| Formula | Symmetry | Case | Method | Remark | Result |
|---|---|---|---|---|---|
| amorphous Ga-Zn-O with Ga:Zn = 1:5 | - | Zn atom (bonded to 5 O; 3.56 Å from the defect) at interstitial H (charge -1; as H on metal; nearest metals Zn at 1.7 Å, Zn at 1.7 Å, Zn at 2.2 Å, Zn at 2.8 Å and Zn at 3.4 Å) | r2SCAN | not checked against measurements; a learned potential made the glass; usually not the lowest form at this charge; without the cell's charged background, about 0.2 eV higher per unit of positive charge; with the core hole its sign may differ | initial-state Zn 1s core-level binding energy shift relative to the Zn average in the defect-free film -0.23 eV; initial-state zinc 1s core-electron binding energy minus that of the same atom without the defect 0.16 eV |
| amorphous Ga-Zn-O with Ga:Zn = 5:1 | - | O atom (bonded to 2 Ga and 1 Zn; 2.27 Å from the defect) at interstitial H (charge -1; as a hydroxyl; nearest metals Ga at 2.4 Å, Ga at 2.6 Å, Zn at 2.7 Å, Ga at 3.0 Å and Ga at 3.2 Å) | LAK on r²SCAN geometries | such values missed their lab check; a learned potential made the glass; metals trap two of the electrons; includes a lasting rearrangement of the glass | ¹⁷O NMR quadrupolar coupling parameter C_Q 5.35 MHz |
| amorphous In-Zn-O with In:Zn = 2:1 | - | O atom (bonded to 3 In; 2.87 Å from the defect) at an O vacancy (charge +2; the missing O was bonded to 4 In and 1 Zn; nearest metals In at 2.3 Å, In at 2.3 Å, Zn at 2.4 Å, In at 2.4 Å and In at 2.5 Å) | r2SCAN | such values missed their lab check; a learned potential made the glass; the sign means little, as η is near 1 | ¹⁷O NMR quadrupolar coupling parameter C_Q 6.01 MHz; EFG asymmetry parameter η 0.91 |
| hydroxylated hexagonal La2O3(0001), with 10.0 OH per nm² | - | Cl atom (in Cl3Zr; bonded to Zr) of the adsorbed product of the step O-H* + ZrCl4 → O-ZrCl3* + HCl, coverage 0.83 per nm² | HSE06 ΔSCF on r²SCAN+rVV10 geometries | not checked against measurements; one of several forms of this termination; the surface is metastable, as it has a lower form; the product may have lower forms; a little less sure, as it converged slowly | Cl 2p3/2 core-electron binding energy shift (ΔCEBE) relative to Cl bound to Zr in an isolated ZrCl₄ molecule -4.10 eV |
| reaction Ru(MeCp)2* → Ru(cyclo[C(CH2)CHCHCHCH])(MeCp)* + H* on Ru(0001) precovered with 1.3 (MeCp) per nm² | - | slab cell with a surface area of 1.59 nm² | RPBE//rev-vdW-DF2 | any barrier to entering the layer is left out | Ea,app (from the gas-phase reactant) 1.73 eV |
| α-quartz germanium(IV) oxide | #152 | N_O–Al_Ge, lowest-energy configuration for each charge state | HSE06 | the supercell may bias an open shell's anisotropy; not checked against measurements | lowest eigenvalue of the elastic dipole tensor in charge state 0 (positive for lattice expansion) 0.5 eV; intermediate eigenvalue of the elastic dipole tensor in charge state 0 (positive for lattice expansion) 2.1 eV; largest principal value of the elastic dipole tensor in charge state 0 (positive for lattice expansion) 4.4 eV |
| HfSSe (S-Hf-Se upward) on SnS₂, AbC CaB stacked heterobilayer | - | stacking written from the bottom layer up, anion sites capitalized, lattice mismatch fully accommodated by strain | rev-vdW-DF2 | not checked against measurements | electrostatic potential of the top vacuum region relative to the bottom one -97.3 mV |
| amorphous mixed oxide of indium, gallium and zinc in the atomic proportions 2:1:3 | - | Zn atom (bonded to 4 O; 2.55 Å from the defect) at interstitial H (charge -1; as a hydroxyl; nearest metals Zn at 2.5 Å, In at 2.5 Å, Zn at 2.5 Å, Zn at 2.6 Å and In at 2.7 Å) | LAK on r²SCAN geometries | such values missed their lab check; a learned potential made the glass; it may ionize in a larger cell; metals trap two of the electrons, and in HSE06 such forms are almost never as stable as charge +1 | ⁶⁷Zn quadrupolar coupling constant C_Q 16.3 MHz |
| hafnium zirconate | #7 | Y_Hf–F_O, polar orthorhombic phase, Hf and Zr in alternate (001) planes, charge -1, spin 1/2, on the O site with 1 Hf and 2 Zr at a mean 2.11 Å, about C1 symmetry, nucleus: O with 2 Zr at 2.14 to 2.17 Å and 2 Hf at 2.14 to 2.19 Å, 2.17 Å from the atom with the most spin | r²SCAN on HSE06 geometries | this charge is never the stable one | oxygen-17 quadrupole coupling constant (QCC) -0.80 MHz; atomic spin population (Voronoi partitioning) 0.082 electrons |
| one Ag atom replacing an Si atom in the topmost plane of the C54-TiSi₂(131) surface terminated by both Si and Ti | - | shortest axis a, longest axis c | RPBE on rescaled rev-vdW-DF2 geometries | the same calculation in rev-vdW-DF2 missed its lab check on pure metals | substitutional energy of Ag at the Si site (μ_Ag and μ_Si from the pure solids) 0.88 eV; segregation energy ΔE_seg referenced to a like site 4.6 Å beneath the surface (negative values favour this site) -1.39 eV |
| alpha-quartz silicon(IV) oxide | #154 | Zr_Si–S_O, charge +3, spin 1/2, about C1 symmetry, nucleus: Zr with 6 O at 1.88 to 2.63 Å, part of the defect, 3.82 Å from the atom with the most spin | HSE06 | the isotropic part is numerically unsure by about 3 MHz; the isotropic part lacks core polarization | a_iso(⁹¹Zr) 0.77 MHz |
| substitutional aluminum on the silicon site in the vicinity of the polar-face 4H-SiC/SiO₂ interface | - | 4H-SiC(0001) Si-face/SiO₂, interface no. 1, 0.6 Å on the semiconductor side | HSE06 | one site in one model; shallow levels aren't counted | equilibrium defect charge at EF − EV = 0, referenced to the 4H-SiC valence band 0.00 e; equilibrium charge state at EF = EC in 4H-SiC -1 e |
| N₂H₄* → 2 NH₂* step on Mo(110) bearing an adlayer of 12.5 CO/nm² | - | slab cell with a surface area of 1.12 nm² | harmonic transition-state theory on RPBE//rev-vdW-DF2 | any barrier to entering the layer is left out | log10(reaction probability per collision from the gas) at 300 °C, site blocking by the layer ignored -18.1 |
| R3m InGaZnO₄ with 25% of the Zn atoms replaced by Ti (3.1×10²¹ cm⁻³) | - | gallium and zinc occupying different crystal layers, neutral dopant superlattice, r2SCAN cell parameters of the undoped host, site symmetry m (Cs), SOC excluded | HSE06 on r²SCAN geometries | not checked against measurements; another form is close in energy, and other methods may prefer it; unreliable, as the coarse k-mesh may polarize the carriers falsely | total spin moment per impurity 1.03 μ_B; Ti magnetic moment 0.88 μ_B; local magnetic moment on the neighbors of Ti -0.01 μ_B |
| 4H-SiC | P63mc | Mg on Si's site next to Si on C's site, 4H polytype, charge +3, spin 1/2, on the quasi-cubic site of C and the quasi-cubic site of Si, about Cs symmetry, nucleus: Si with 4 C at 1.86 to 1.89 Å, 2.86 Å from the atom with the most spin, mean of 3 alike | DD-PBE0 on HSE06 geometries | - | atomic spin population (Voronoi partitioning) 0.016 electrons |
| second intermediate in the aqueous cleavage of the Hf-O bond of Hf(OSiH3)2(OH)-OSiH3 (a cluster model of a silicate of Hf) by HF with H3O⁺ | - | 3 further explicit waters, etchant at 1 mol/L, its parts already together, a path on which the metal first binds the new group; at this point: with the bond whole and a new group other than water on the metal | B3LYP-D4/C-PCM | - | hafnium–oxygen separation along the bond to the leaving group 2.247 Å; Hf-F bond length (entering group) 1.978 Å; angle between the newly bound group and the leaving group at the reaction center 168 deg |
| amorphous In-Zn oxide (In:Zn = 5:1) | - | H atom (neighbours In at 1.75 Å (which has 4 O), In at 2.37 Å (4 O); nearest O at 2.58 and 2.71 Å) at an O vacancy with one H 2.1 Å away (charge -1; as H on metal; the missing O was bonded to 3 In; the metals nearest to the vacant site are In at 1.7 Å, In at 1.8 Å, In at 2.2 Å, In at 3.6 Å and In at 3.9 Å) | HSE06 on r²SCAN geometries | such values missed their lab check, which had only other elements; a learned potential made the glass; the structure isn't a minimum in HSE06; metals trap two of the electrons, and in HSE06 such forms are almost never as stable as charge +1 | C_Q(²H) 0.050 MHz; EFG asymmetry parameter η 0.29 |
| O vacancy near the interface of monoclinic ZrO₂(001) on amorphous SiO₂ | - | within a-SiO₂, 3.5 Å beyond interface 2, first shell of 2 Si | HSE06 | one site in one model; shallow levels aren't counted; a nearby site is lower; a lower state of another sort isn't counted; includes a wider rearrangement of the stack | favored charge state at EF = EV of monoclinic ZrO₂ 2 e; q_stable (EF at CBM of m-ZrO₂) 0.00 e |
| zinc monoselenide | - | Se_Zn, defect charge of 0 | r2SCAN | - | Bader effective charge of an individual Se atom at a distance of 0.0 Å from the defect center 0.11 e; average Bader charge of 3 Se atoms 2.6 Å from the defect center -0.60 e; Bader effective charge of an individual Se atom at a distance of 3.3 Å from the defect center -0.77 e; average Bader charge of 3 Zn atoms 3.5 Å from the defect center 0.81 e; average Bader charge of 3 Se atoms 4.0 Å from the defect center -0.80 e; average Bader charge of 5 Zn atoms 4.2 Å from the defect center 0.80 e |
| reaction HCOOH* → HCO* + OH* on Rh(111) precovered with 1.9 (MeCp) per nm² | - | slab cell with a surface area of 1.57 nm² | r²SCAN+rVV10//rev-vdW-DF2 | the same calculation in rev-vdW-DF2 missed its lab check on clean surfaces' barriers; any barrier to entering the layer is left out; the slab's lower magnetic state isn't used | Ea,app (from the gas-phase reactant) -0.51 eV |
| the reaction Ni(CO)4(g) + 2 SiH3Cl(g) → NiSi(s) + SiH2Cl2(g) + 4 CO(g) + 2 H2(g) | - | - | r²SCAN+rVV10//rev-vdW-DF2 | this method missed its lab check, putting depositions too far uphill | electronic contribution to the reaction energy 1.73 eV; free energy change of the reaction at 200 °C, 1 bar of each gas -0.90 eV; free energy change of the reaction at 300 °C, 1 bar of each gas -1.39 eV; free energy change of the reaction at 400 °C, 1 bar of each gas -1.89 eV |
| clean Al(111) | - | N atom (in C6H18N3Sn; bonded to 2 C and Sn) of reacted Sn(NMe2)4 (split into C6H18N3Sn (on Al) and C2H6N (on Al)), 0.91 nm⁻² coverage | RPBE ΔSCF on r²SCAN+rVV10 geometries | its lab check passed, but had no case like this; other products may be lower; the hole is probably overscreened in this small cell; a charge-transfer final state, so the main line may lie higher | N 1s binding energy (referenced to the Fermi level, calibrated to one measured line) 397.74 eV |
| C-for-N substitution near the interface of pseudomorphic Al₀.₂₅Ga₀.₇₅N on GaN(0001) | - | 3.6 Å into the Al0.25Ga0.75N from interface 1, the Ga face, (0001), of GaN against Al0.25Ga0.75N | HISS | one site in one model; the same calculation in HSE06 missed its lab check | +1/0 CTL relative to the GaN VBM 0.45 eV; 0/-1 CTL relative to the GaN VBM 1.27 eV |
| clean InSb(110) | - | neutral Ga atom on In's site, 1.80 nm² cell | rev-vdW-DF2//r²SCAN+rVV10 | r2SCAN+rVV10 missed its lab check | energy change on moving the atom from the sixth layer to the top layer 0.07 eV; ΔE_seg(L6→L2), negative for favourable segregation 0.02 eV; segregation energy, 6th atomic layer → 3rd atomic layer (negative = favourable) -0.02 eV; layer-6-to-layer-4 segregation energy, negative values favour segregation 0.00 eV |
| gaseous CoCp(CO)(thf) | - | name: carbonyl(cyclopentadienyl)(tetrahydrofuran)cobalt | ωB97M-V without VV10//ωB97X-D3(BJ) | not checked against measurements; a ground state's spin is unsure | average static electronic dipole polarizability 21.9 Å3 |
| fluorinated w-ZnO(101̄0), 11.9 F nm⁻² | - | surface Zn atom (bonded to O and 2 F, and to F of the adsorbate; 0.8 Å below the adsorbate-free surface's top heavy atom) beside reacted F2 (split into 2 × F (on Zn)), 0.75 nm⁻² coverage | r²SCAN ΔSCF on r²SCAN+rVV10 geometries | its lab check passed, but had no case like this; the surface is metastable, as it has a lower form; other products may be lower | Zn 2p3/2 core-level shift with respect to the substrate line 0.44 eV; Zn 2p3/2 BE shift from the substrate line (initial-state part only) -0.53 eV; final-state contribution to the Zn 2p3/2 core-level shift relative to the substrate peak 0.97 eV |
| aluminium antimonide | - | Ti_Al, charge state -1, 2 unpaired electrons, free-carrier scattering neglected, defect concentration 1 × 10²⁰ cm⁻³ | r²SCAN + T-matrix and Boltzmann transport | this method missed its lab check on dopants that give free carriers; the defect's scattering is probably a little low; leaves out scattering by the defect's spin or reorientation | kL (T = 300 K, boundary scattering length 20 nm) 4.76 W/m-K; kL (T = 300 K, boundary scattering length 100 nm) 10.5 W/m-K; kL (T = 300 K, boundary scattering length 1000 nm) 20.3 W/m-K |
| the aqueous cleavage of the Zr-O bond of Zr(OH)3-OZr(OH)3 (a cluster model of ZrO2) by water | - | 4 further explicit waters, in pure water, hydrolysis | ωB97M-V/SMD//B3LYP-D4 | this method missed its lab check; includes the metal's uptake of water; the metal may hold too few waters; forms with a further bridge, which can be much lower, were left out | Gibbs free energy of the reactant complex relative to the separated reactants at 25 °C -92.1 kJ mol⁻¹; free energy barrier to Zr–O bond breaking measured from the isolated reactants at 25 °C -41.2 kJ mol⁻¹; relative Gibbs energy of the post-reaction complex (25 °C, separated reactants as zero) -69.2 kJ mol⁻¹ |
| Pd2Si | P-62m | Mo on Pd's site, the lowest of the inequivalent sites, rich limits set by the pure elements or spontaneous vacancies, ignoring other compounds | r2SCAN | not checked against measurements | Mo impurity formation energy in the Pd-rich limit, referenced to bulk Mo 1.74 eV; Mo impurity formation energy in the Si-rich limit, referenced to bulk Mo 0.70 eV |
| bare monoclinic WO3(001) | - | etch step COF2(g) → COF (on 1 O) + F (on 1 W) (COF2 breaking its C-F bond), 1.08 nm² cell | HSE06-D3(BJ)//r²SCAN+rVV10 | not checked against measurements | product energy with respect to the separated reactants -0.21 eV |
| O vacancy defect near the interface of an amorphous Al₂O₃ film with a β-Ga₂O₃(2̄01) substrate | - | within a-Al₂O₃, 3.1 Å beyond interface 1, first shell of 3 Al | TASK | one site in one model; a metastable level in HSE06; the same calculation in HSE06 missed its lab check | defect transition energy (+1/0) measured upward from the top of the β-Ga₂O₃ valence band 3.80 eV |
| anatase TiO2 | I41/amd | vacancy of Ti, net spin 2 μB at charge 0 and 1 μB at charge -1, in a metastable form at charge -1 | HSE06 | one charge is never the lowest (negative U) | ΔQ (0/-1) 3.58 amu^½ Å; ΔR_max between charge states 0 and -1 0.55 Å |